V2(BF4)F6 (P1) was studied in r2SCAN+U+rVV10, where its net magnetization equals 0.00 μ_B/atom.
Within r2SCAN+U+rVV10, Cr$_{4}$O$_{5}$F$_{2}$ (C2/c) is found to have a net magnetization of 0.00 μ_B/atom.
AlTa$_{4}$S$_{8}$ (R3m) was studied in r2SCAN (remark: the magnetic order is undecided), where its net magnetization equals 0.08 μ_B/atom.
Within r2SCAN, Nb$_{9}$Sn$_{4}$C$_{6}$ (R$\bar{3}$m) is found to have a net magnetization of 0.00 μ_B/atom.